DFT results

Calculations on gaseous NHCl (name: chlorohydridonitrogen) with B2GP-PLYP-D3(BJ)//ωB97X-D3(BJ) (remark: not checked against measurements; a ground state's spin is unsure) yield an adiabatic ionization energy of 10.42 eV.